First-principles data

Compound  Symmetry  Case  Method  Remark  Result
CaPt2In  P6_3/mmc  (10-10) slab, 3.9 Å film  mBEEF  -  work function Φ 3.60 eV
In2GaP2As  I-4m2  -  DFT-HSE06  -  calculated smallest direct gap 1.189 eV
Ba2PtSi  Amm2  (010) surface, 10.1 Å film  DFT-r2SCAN  -  surface energy γ 0.65 J/m²
Ti3V2C5  C2/m  (010) surface, 4.2 Å film  v2-sregTM  -  work function Φ 3.77 eV
Cd3BeS2Te2  Pm  -  DFT-HSE06  -  calculated energy gap 1.27 eV
kappa-Co3AlC  Pm-3m  point defect Si_Al, 25% Si  SOGGA  -  D(E) averaged from about 0.4 eV below to about 0.4 eV above EF 0.705 states/eV per atom
Pb5Ge3O11  P3  -  WC  doubtful: it includes the strain energy of another functional's geometry  formation enthalpy -1.42 eV/atom
FeSn4  P4/mcc  (101) slab, 4.2 Å film  DFT-r2SCAN  doubtful  work function Φ 4.22 eV
ScPt2Zn  I-4m2  -  DFT-PBEsol  -  V/N 15.4 Å^3/atom
CeRuSiH  P4/nmm  point defect v_Ce^×, 32-atom cell, from the pure elements  DFT-r2SCAN  doubtful: it includes the strain energy of another functional's geometry  energy of formation 4.51 eV
SnGeO3  R-3  -  MACE-MPA-0 (machine-learned potential)  doubtful: it includes the strain energy of another functional's geometry  formation enthalpy -1.52 eV/atom
Ti2TaMn3  P4/mmm  (110) slab, 4.2 Å film  DFT-r2SCAN  doubtful: a missing or small moment may come from starting with too little spin, or none  surface energy γ 2.85 J/m²